DFT (PBE) run on NiV2S4 in C2/m finished: shortest distance from V to its first shell of neighbours = 2.301 Å, longest distance from V to its first shell of neighbours = 2.860 Å
r2SCAN meta-GGA run on Ta2W3VC6 in Cm finished: shortest distance from V to its first shell of neighbours = 2.148 Å, longest distance from V to its first shell of neighbours = 2.224 Å
r2SCAN meta-GGA run on Ta3VO10 in Pm finished: shortest distance from V to its first shell of neighbours = 1.604 Å, longest distance from V to its first shell of neighbours = 1.750 Å
DFT (PBEsol) run on Ti3VO8 in Cm finished: shortest distance from V to its first shell of neighbours = 1.790 Å, longest distance from V to its first shell of neighbours = 2.096 Å
PBE+D3(BJ) run on CrVS4 in P2/m finished: shortest distance from V to its first shell of neighbours = 2.322 Å, longest distance from V to its first shell of neighbours = 2.333 Å
r2SCAN meta-GGA run on beta-Zn2V2O7 in C2/m finished: shortest distance from V to its first shell of neighbours = 1.699 Å, longest distance from V to its first shell of neighbours = 1.755 Å
DFT (PBE) run on TaVO5 in P21/m finished: shortest distance from V to its first shell of neighbours = 1.604 Å, longest distance from V to its first shell of neighbours = 2.014 Å
rev-vdW-DF2 run on MoVSn2Se8 in P2/m finished: shortest distance from V to its first shell of neighbours = 2.474 Å, longest distance from V to its first shell of neighbours = 2.525 Å
DFT (PBEsol) run on Cs4V2S5 in Cm finished: shortest distance from V to its first shell of neighbours = 2.156 Å, longest distance from V to its first shell of neighbours = 2.181 Å
rVV10 run on VSnTe4 in P2/m finished: shortest distance from V to its first shell of neighbours = 2.723 Å, longest distance from V to its first shell of neighbours = 2.762 Å
PBE+D3(BJ) run on TaVSe5 in Pm finished: shortest distance from V to its first shell of neighbours = 2.210 Å, longest distance from V to its first shell of neighbours = 2.346 Å
PBE+D3(BJ) run on VCl2 in C2/m finished: shortest distance from V to its first shell of neighbours = 2.448 Å, longest distance from V to its first shell of neighbours = 2.458 Å